Calculated properties

formula & space group & case & theory & remark & distance of the boron atom from its nominal lattice position [angstrom] \\
\hline
bixbyite In2O3 & - & substitutional boron impurity at the oxygen site, relaxed off-site B, interstitial–vacancy-like configuration, defect charge +5 & r2SCAN & - & 2.58 \\
ZnInGaO4 & R3m & substitutional boron impurity at the oxygen site, ordered supercell, O site with 3 Ga + 1 Zn neighbours, charge state +3, B relaxed off-site (interstitial–vacancy-like) & r2SCAN & its structure depends on the supercell's size & 2.55 \\